{"compound": "trigonal GeSi5C5Sn", "space_group": "P3m1, trigonal", "system": "biaxially strained by -0.5% in the (0001) plane", "method": "PET-OMat-S (machine-learned potential)", "energy difference ΔE with respect to the unstrained lattice [meV/atom]": 0.590, "direction-averaged in-plane stress σip (positive for tension) [GPa]": -1.423}
{"compound": "wurtzite MgTe", "space_group": "P6_3mc, hexagonal", "system": "biaxially strained by -2.4% in the (0001) plane", "method": "DFT (PBE)", "energy difference ΔE with respect to the unstrained lattice [meV/atom]": 8.046, "direction-averaged in-plane stress σip (positive for tension) [GPa]": -1.519}
{"compound": "trigonal Co-Pt-Ni compound CoPtNi", "space_group": "P3m1, trigonal", "system": "under uniaxial strain of -0.75% in the [11-20] direction", "method": "SevenNet-l3i5 (machine-learned potential)", "energy difference ΔE with respect to the unstrained lattice [meV/atom]": 0.366, "uniaxial stress (tension positive) [GPa]": -1.236}
{"compound": "orthorhombic CrO3 (chromium oxide)", "space_group": "Ama2, orthorhombic", "system": "biaxially strained by -2.4% in the (001) plane", "method": "PBE+D3(BJ)", "energy difference ΔE with respect to the unstrained lattice [meV/atom]": 3.864, "direction-averaged in-plane stress σip (positive for tension) [GPa]": -1.574}
{"compound": "hexagonal In4O4SeS", "space_group": "P-6m2, hexagonal", "system": "biaxially strained by -0.5% in the (0001) plane", "method": "DFT (LDA)", "energy difference ΔE with respect to the unstrained lattice [meV/atom]": 0.575, "direction-averaged in-plane stress σip (positive for tension) [GPa]": -1.070}
{"compound": "In7P5As2", "space_group": "R3m", "system": "+2.4% uniaxial strain along [0001]", "method": "MACE-MPA-0 (machine-learned potential)", "energy difference ΔE with respect to the unstrained lattice [meV/atom]": 4.427, "uniaxial stress (tension positive) [GPa]": 2.143}
{"compound": "spinel ZnIn2O4", "space_group": "Fd-3m", "system": "+2.4% uniaxial strain along [001]", "method": "DFT (PBE)", "energy difference ΔE with respect to the unstrained lattice [meV/atom]": 2.792, "uniaxial stress (tension positive) [GPa]": 2.959}
{"compound": "SnGeSi2O8", "space_group": "P1", "system": "+0.8% uniaxial strain along [001]", "method": "rigid-ion Morse (force field)", "energy difference ΔE with respect to the unstrained lattice [meV/atom]": 0.489, "uniaxial stress (tension positive) [GPa]": 1.090}